Calculated properties

With PET-MAD-S 1.6 (machine-learned potential), we obtain for Zn substituting for Ga (next to 2 N) in Ga4NAs3 [Amm2] (1 in 16) a substitutional energy of -0.12 eV.

Calculations on La substituting for Y (site 1 of 2) in Y6GaTe5 [C2/m] (1 in 18) with MACE-MPA-0 (machine-learned potential) yield a substitutional energy of -0.31 eV.

Calculations on Ga replacing Zn (GaZn) (14-fold site) in monoclinic LaPd4Zn8 [C2/m] (site fraction 1/16) with r2SCAN yield a substitutional energy of -0.27 eV.

With HSE06, we obtain for Ta substituting for Y (next to 2 Cu, 3 S and 1 Se) in Y4CuSeS2 [P2/m] (1 in 16) a substitutional energy of 3.04 eV.